First-principles data

zinc-blende GaAs (F-43m), Ta on Ga's site, charge +1, spin 1/2, about D2d symmetry, nucleus: As with 4 Ga at 2.45 to 2.46 Å, 4.7 Å from the atom with the most spin, mean of 8 alike by r2SCAN on HSE06 geometries => arsenic-75 quadrupolar coupling constant CQ 6.65 MHz, Voronoi spin population of the atom 0.002 electrons
wurtzite GaN, (Zn_Ga–As_N) defect complex, charge 0, spin 1/2, about Cs symmetry, nucleus: As with 3 Ga at 2.28 to 2.29 Å and 1 Zn at 2.37 Å, part of the defect and with the most spin by DD-PBE0 on HSE06 geometries => arsenic-75 quadrupolar coupling constant CQ 212 MHz, Voronoi spin population of the atom 0.456 electrons